First-principles data

[DFT-r2SCAN] Ru63Zn [#42]: magnetic moment = 0.00 μB/atom
[DFT-r2SCAN] polar orthorhombic HfO2 [#29]: magnetic moment = 0.00 μB/atom
[DFT-r2SCAN] pyrite-type ZnSe2: magnetic moment = 0.00 μB/atom
[r²SCAN+rVV10] AuSb4Te7 [#164]: magnetic moment = 0.00 μB/atom
[DFT-r2SCAN] Hf3Zr2N4 [#12]: magnetic moment = 0.00 μB/atom
[DFT-HSE06] Ca2ZrTiSi2O10 [P-1]: magnetic moment = 0.00 μB/atom
[DFT-r2SCAN] Ba2Nd2Cu2Ti2O11 [P4/mmm] (remark: 4f moments left out): magnetic moment = 0.00 μB/atom
[DFT-r2SCAN] Ti5Te [C2/m]: magnetic moment = 0.00 μB/atom
[DFT-r2SCAN] Sc6TcBi2 [#189]: magnetic moment = 0.00 μB/atom
[rev-vdW-DF2] Ge3SeS2 [#156]: magnetic moment = 0.00 μB/atom
[r²SCAN+U] MgNiSi2O6 [C2/c]: magnetic moment = 0.00 μB/atom
[DFT-r2SCAN] Sr3Nb4O12 [Im-3]: magnetic moment = 0.00 μB/atom
[DFT-r2SCAN] ErNiAl [#189] (remark: 4f moments left out): magnetic moment = 0.00 μB/atom [experiment: saturation moment per atom = 2.47 μB (Fe2P type, extrapolated from fields up to 20 kOe)]
[DFT-r2SCAN] SrSc7Hf16N16 [#69]: magnetic moment = 0.00 μB/atom
[DFT-r2SCAN] Pt9Ga3B4 [#190]: magnetic moment = 0.00 μB/atom
[r²SCAN+rVV10] seligmannite (PbCuAsS3): magnetic moment = 0.00 μB/atom
[HSE06+D3] RbBiZnTe3 [#63]: magnetic moment = 0.00 μB/atom
[DFT-r2SCAN] parakeldyshite (Na2ZrSi2O7) [P-1]: magnetic moment = 0.00 μB/atom
[DFT-r2SCAN] Hf3In5 [Cmmm]: magnetic moment = 0.00 μB/atom
[DFT-r2SCAN] MoMn3Ni12 [#229]: magnetic moment = 1.06 μB/atom
[DFT-r2SCAN] VMnFe4Si2 [#166]: magnetic moment = 0.50 μB/atom
[HSEsol] Ga16Al16BiAs31 [#42]: magnetic moment = 0.00 μB/atom
[DFT-r2SCAN] Tl3LaO6 [#206]: magnetic moment = 0.00 μB/atom
[DFT-r2SCAN] V2Ru3Ge2 [#160]: magnetic moment = 0.00 μB/atom